Simulation summary

Task: estimate the PBEsol result for W segregant at the N-terminated Cu(111)/TiN(111) coincidence interface (0.66 nm² of interface per solute atom, surface cell ratio 4:3, relative rotation 30°, residual TiN strain -2.4% / -2.4%) (remark: the same calculation in r2SCAN missed its lab check; an idealized interface, with no sites tried inside the TiN; the two sides sheared, so it depends on the coverage).
Answer: Δ(2γ_int) per solute atom in the Rice-Wang model, solute on the TiN fracture surface (negative = embrittling) -1.09 eV

Task: estimate the r²SCAN result for an O atom (bonded to 2 In and 1 Ga; 3.06 Å from the defect) at an O vacancy (charge 0; the missing O was bonded to 4 In; nearest metals In at 1.7 Å, In at 2.1 Å, In at 2.1 Å, In at 2.3 Å and Ga at 3.3 Å) in amorphous In-Ga-Zn-O (In:Ga:Zn = 3:2:1) (remark: not checked against measurements; a learned potential made the glass; with the core hole its sign may differ).
Answer: initial-state O 1s binding energy relative to the average for oxygen in the defect-free film -0.49 eV and ΔE_B(O 1s, initial state) with respect to the same site in the defect-free cell 0.06 eV